Calculated properties

scission of surface-bound IrCl into adsorbed Ir and Cl on the Si-terminated (011) plane of IrSi (Miller indices referred to axes with b < a < c) | harmonic transition-state theory on rev-vdW-DF2 (remark: this method missed its lab check on barriers) | log10 of the forward rate constant in s⁻¹ (200 °C) 8.8 | log10 of the forward rate constant in s⁻¹ (300 °C) 9.4 | log10 of the forward rate constant in s⁻¹ (400 °C) 9.8 | log10 of the backward rate constant in s⁻¹ (300 °C, per site at unit coverages) 10.2